DFT results

- Rb₂Mn₃O₄ (C2/c, no. 15), temperature: 300, mass of: Rb, mass: 300.0: Boltzmann equation in the hybrid HSE06, with Rb's mass set to 300 mean width of the phonons, as a share of their frequency, at 300 K by the Boltzmann equation in HSE06, with one element's mass changed 3.37 %, share of the lattice thermal conductivity that is tunnelling between modes at 300 K by the Boltzmann equation in HSE06, with one element's mass changed 17.89 %, share of the heat-carrying phonons' scattering that is by four-phonon collisions at 300 K by the Boltzmann equation in HSE06, with one element's mass changed 11.6 %, free path beyond which half of the heat is carried at 300 K by the Boltzmann equation in HSE06, with one element's mass changed 6.4 nm